First-principles data

Calculations on tetragonal Ag5Al2 (I4/mmm) (at 5 GPa) with MS0 yield a density of electronic states g(E) within roughly 0.2 eV on either side of the Fermi level of 0.219 states/eV per atom.
With PET-OMat-S (machine-learned potential), we obtain for triclinic Al2SSeTe (P1) (P1-ordered, unlike-pair fraction 62%) a transverse elastic wave velocity in the polycrystal of 2.201 km s⁻¹ and a θD from elastic constants of 240.4 K.
With r2SCAN, we obtain for tetragonal CsO2 ((001) biaxial strain, ε = -1.2%) (remark: doubtful: the average over energy may be far from the value at the Fermi level itself, and can even change the other way) a density of electronic states g(E) within roughly 0.2 eV on either side of the Fermi level of 2.295 states/eV per atom.
Calculations on C20H14S2 (P21/c) (at 2 GPa) with LDA yield a calculated band gap of 0.96 eV.
Calculations on AsS2 (C2/m) with HSE06+D3(BJ) yield a calculated smallest direct gap of 1.748 eV.
With r2SCAN, we obtain for Cd4Ag4Bi3Sb (I4mm) a density of electronic states g(E) within roughly 0.4 eV on either side of the Fermi level of 0.312 states/eV per atom, a Hill-averaged shear modulus GH of 9.57 GPa, a polycrystalline Young's modulus (Hill) of 27.24 GPa, an elastic constant C11 of 62.37 GPa, an elastic constant C12 of 54.90 GPa and an elastic constant C13 of 54.94 GPa.
Calculations on tetragonal CsAuBr3 perovskite (I4/mmm) (-0.8% biaxial strain in the (001) plane) with MACE-MPA-0+D3(BJ) (machine-learned potential) yield a V/N of 34.2 Å³ per atom.
Calculations on monoclinic C16H6S6 (C2/c) (at 6 GPa) with r2SCAN+D3(BJ) yield a min. optical phonon freq. at Γ (imag. as negative) of 44.56 cm-1.